At the r²SCAN level, GaSeS (space group P1) shows a calculated band-gap energy of 1.2 eV. According to GW (G0W0@PBEsol), Sc2VAsO8 (space group Amm2) (+0.75% biaxial strain parallel to (001)) has a calculated band-gap energy of 5.6 eV. According to PBEsol, La2Zr2SiO9 (space group C2/m) has an electron band mass of 1.18 mₑ. At the PBEsol level, GaInO3 (space group P2/m) (remark: doubtful) shows a harmonic mean of the directional hole effective masses of 1.851 mₑ. At the HSE06+BSE level, SbOCl (space group P4/nmm) (lattice parameters set to SbOBr values) shows a binding energy E_bind of the lowest momentum-direct exciton of 0.352 eV, a spectral reflectance at 589 nm of 19.30 % and an index of refraction at 589 nm of 2.567. At the r²SCAN level, TaCo2Al5 (space group I4/mmm) (at a pressure of 6 GPa) shows a lattice parameter a of 3.850 Å, a unit-cell parameter c of 14.04 Å, a mass density of 6.922 g/cm^3, a ⟨dNN⟩ of 2.450 Å, a shortest Ta–X distance (X in the first shell) of 2.722 Å and a maximum distance from Ta to its first-shell neighbors of 2.822 Å. According to r2SCAN+D3(BJ), C4H3BrN2 (space group P21/c) (at a pressure of 1 GPa) has a harmonic mean of the directional hole effective masses of 1.619 mₑ. At the r²SCAN level, Ca4Mn3Zn (space group Pmm2) shows a maximum distance from Zn to its first-shell neighbors of 2.666 Å. According to v2-sregTM, α-MoB2 (space group P6/mmm) (under uniaxial strain of +1% in the [1-100] direction, other dimensions fixed) has a density of states within about 0.2 eV of the Fermi energy of 0.503 states/eV per atom and an average electron speed at the Fermi level of 6.359 10⁵ m/s. At the TM level, Zn2Ge3 (space group C2/m) (remark: doubtful: it includes the strain energy of another functional's geometry) shows a ΔEf of 0.2 eV per atom. At the HSE06 level, Ge4Si5C3 (space group P3m1) (-0.8% biaxial strain parallel to (0001)) shows a density of states within about 0.4 eV of the Fermi energy of 0.071 states/eV per atom. At the mBJ level, Cs4Li3AgTi2Te8 (space group C2) (+2% biaxial strain in the (001) plane, other dimensions held) shows a calculated band-gap energy of 1.7 eV. At the HISS level, ZrTi2Nb6 (space group C2/m) shows a calculated band-gap energy of 0.0 eV. According to BLYP, PtRh4 (space group I4/m) has a density of states within about 0.2 eV of the Fermi energy of 1.718 states/eV per atom. At the MS0 level, MgScTa (space group I4mm) shows a calculated band-gap energy of 0.0 eV. At the revTPSS level, V2CoNiSi2 (space group P-4m2) (remark: doubtful: it includes the strain energy of another functional's geometry) shows a ΔEf of -0.4 eV per atom. According to PBEsol, A15 Ta3Au (space group Pm-3n) (+2.4% uniaxial strain along [110], other dimensions held) has a density of states within about 0.2 eV of the Fermi energy of 1.465 states/eV per atom, an E_strained − E_unstrained of 8.571 meV/atom and a uniaxial stress (+ tensile, − compressive) of 6.806 GPa. According to PBEsol, Nb2AlN (space group P63/mmc) (remark: without LO-TO splitting) has a highest Γ-point phonon frequency of 624 cm^-1. At the SCAN+rVV10 level, MgTi3Ru4 (space group R-3m) (-1% biaxial strain parallel to (0001)) shows a density of states within about 0.2 eV of the Fermi energy of 0.681 states/eV per atom. According to r²SCAN, Co2C (space group Pnnm) (-0.75% uniaxial strain along [100]) has a maximum distance from Co to its first-shell neighbors of 1.889 Å and an average transverse strain of 0.263 %. According to MS-PBEl, rocksalt NbC ((110) plane strained biaxially by +1.6%, remaining dimensions unchanged) has a density of states within about 0.2 eV of the Fermi energy of 0.365 states/eV per atom, an average electron speed at the Fermi level of 8.134 10⁵ m/s, an E_strained − E_unstrained of 12.54 meV/atom and a direction-averaged in-plane stress σip (positive for tension) of 11.13 GPa. At the r2SCAN-L level, Hf2TaW6 (space group C2/m) (lattice parameters set to Ti2TaW6 values) shows a density of states within about 0.2 eV of the Fermi energy of 0.712 states/eV per atom. At the PET-OMAD-S (machine-learned potential) level, La2Pd2Au3 (space group C2/m) shows a mean atomic volume of 21 A^3/atom. At the r²SCAN level, LiMgPdSn-type CrFeCoGe shows a calculated band-gap energy of 0.0 eV.